Computed values

intermetallic MgLa12In3 (P4/mmm, #123) by HSE06 hybrid DFT -> near-Fermi-level density of states (DOS, window half-width ≈ 0.4 eV) 1.063 states/eV per atom
barium calcium gold arsenide (BaCaAu2As2) (P-3m1, #164) by HSE06 hybrid DFT -> theoretical energy gap between occupied and unoccupied states 0.000 eV
intermetallic PdAgZn2 (P4/mmm, #123) by r2SCAN meta-GGA (remark: doubtful: it includes the strain energy of another functional's geometry) -> formation energy -0.29 eV/atom
TlLaCu2Cl6 (R-3) by PET-MAD-S 1.6 (machine-learned potential) -> G_VRH 2.37 GPa, Hill Young's modulus EH 6.83 GPa, ω_max(Γ) of the simulation cell 285.9 cm^-1, Voigt-Reuss-Hill Poisson ratio ν_VRH 0.441, longitudinal wave velocity of the polycrystalline aggregate 2.459 km s⁻¹, speed of sound (shear waves, polycrystal) 0.801 km s⁻¹
La4N2SSe2 (C2/m, #12), (010) surface plane, d_slab = 8.0 Å by r2SCAN meta-GGA -> EA 2.27 eV
TaSn4S6Se4 (P3m1, #156), N at the S position (site 6 of 6), site fraction 1/18 by HSE06+D3(BJ) -> near-Fermi-level density of states (DOS, window half-width ≈ 0.4 eV) 0.199 states/eV per atom
intermetallic AgCu2 (I4/mmm, #139) by HSE06 hybrid DFT -> near-Fermi-level density of states (DOS, window half-width ≈ 0.2 eV) 0.242 states/eV per atom, average Fermi velocity 12.19 10⁵ m/s
yttrium indium selenide (Y4InSe3) (I4/mmm, #139), neutral H interstitial, periodic cell with 32 atoms by r2SCAN meta-GGA -> near-Fermi-level density of states (DOS, window half-width ≈ 0.4 eV) 0.287 states/eV per atom
barium manganese platinum oxide (BaMnPtO6) (P312, #149), (11-20) surface plane, d_slab = 5.1 Å by TASK -> ionization potential (IP) 6.25 eV
NbCo3, (0001) film, about 14 Å thick by r2SCAN meta-GGA -> theoretical energy band gap 0.00 eV
theta-CuGa2, (001) surface plane, d_slab = 11.5 Å by DFT-LDA -> surface energy 1.18 J m⁻²
Hf5Zn3 (P4/mmm) by r²SCAN+SOC -> near-Fermi-level density of states (DOS, window half-width ≈ 0.4 eV) 0.563 states/eV per atom
intermetallic MgLaPd2Ga (I-4m2, #119), neutral antisite Ga on the La sublattice, periodic cell with 25 atoms by DFT (PBEsol) -> near-Fermi-level density of states (DOS, window half-width ≈ 0.4 eV) 0.501 states/eV per atom
CdSnO3 (P21/m), (010) surface, 11.4 Å film by HSE06 hybrid DFT -> ionization potential (IP) 6.66 eV
cesium calcium hydride (Cs2CaH4) (I4/mmm, #139), neutral interstitial Ca, periodic cell with 35 atoms by DFT (PBEsol) (remark: doubtful: the moment doesn't fit the electron count, so bands are partly filled on this k-mesh) -> total magnetization of the cell 0.954 μB, largest on-site spin moment 0.106 μB
Co2PdNi4 (R-3m) by DFT (PBEsol) -> lowest ω_opt(Γ) (< 0 if imaginary) 65.25 cm^-1